Simulation summary

Formula; Space group; Case; Method; Remark; Result
Ti; P6/mmm; Pb substituting for Ti (14-fold site), 1 in 36; r²SCAN+SOC; doubtful: the average over energy may be far from the value at the Fermi level itself, and can even change the other way; DOS near EF (about ±0.4 eV) 1.039 states/eV per atom
SrCa2Pt8Pd; C2/m; neutral Pd-on-Pt antisite (7-fold site), 36-atom cell; r2SCAN; -; "average outward movement of the atoms coordinating the defect site 0.008 Å; maximum displacement of a host atom from its unrelaxed position 0.026 Å"
YSc2N; R-3m; (11-20) surface, 4.9 Å film; LDA; -; vacuum work function 2.4 eV
InGaAsSb; P3m1; (11-20) surface, 6.5 Å film; PBEsol; -; "mean nearest-neighbour distance 2.536 Å; film thickness (nucleus to nucleus) 4.837 Å; shortest interatomic distance 2.411 Å"
Mg2IrAl3; R-3m, No. 166; neutral interstitial H, 24-atom supercell; HSE06; -; DOS near EF (about ±0.4 eV) 0.278 states/eV per atom
TaPd3; P2_1/m, No. 11; Ni replacing Pd (site 4 of 4), 1/24 substitution; PBEsol; -; energy of substitution 0.4 eV
ZrTiGe2O8; P2; Si substituting for Ge (site 1 of 2), 1 in 4; r2SCAN; -; energy of substitution -3.0 eV
NaAlSi; P4/nmm, No. 129; neutral Na vacancy defect, 24 atoms per supercell, pure elements as reference; PET-OMAD-S (machine-learned potential); -; E_f 1.0 eV
CuAlS2; P-4m2, No. 115; Zn replacing Cu, 1/16 substitution; SCAN+rVV10; doubtful: it includes the strain energy of another functional's geometry; energy of substitution 1.3 eV
HfTaB4; P6/mmm, No. 191; -; PBEsol; -; volume per atom 9 Å³ per atom
Mo3VSe4Te4; P1, No. 1; -; LDA; -; "DOS near EF (about ±0.4 eV) 0.460 states/eV per atom; maximum site-projected spin moment 0.002 μB"
Zr2Pt3Se10; P-3m1, No. 164; Sb replacing Se (site 4 of 5), 1/30 substitution; HSEsol; -; DOS near EF (about ±0.4 eV) 0.129 states/eV per atom
BaCa2P2; P-3m1, No. 164; (10-11) slab, d_slab = 7.2 Å; HSE06; -; "mean nearest-neighbour distance 2.928 Å; film thickness (nucleus to nucleus) 5.569 Å; shortest interatomic distance 2.814 Å"
Ca2Pd6Ga; C2/m; (001) surface, 5.9 Å film; r2SCAN; doubtful; vacuum work function 4.8 eV
IrRh2Ni2Al5; P4/mmm; -; r2SCAN; -; DOS near EF (about ±0.2 eV) 0.407 states/eV per atom
La3Y2LuO9; P3m1; neutral Lu-on-Y antisite (site 1 of 2), 30-atom cell, from the pure elements; PBEsol; -; E_f 0.2 eV